Simulation summary

GdMnSi (P4/nmm), -1% biaxial strain in the (100) plane by PBEsol -> mean atomic volume 17.7 Å^3/atom
Pt5Cu2Al7 (Cmmm) by BEEF-vdW -> mean atomic volume 14.5 Å^3/atom
V2WRu3Si3 (Amm2) by r²SCAN -> mean atomic volume 13.6 Å^3/atom
MnCu3Zn4 (P4/mmm) by MACE-MPA-0 (machine-learned potential) -> mean atomic volume 13.1 Å^3/atom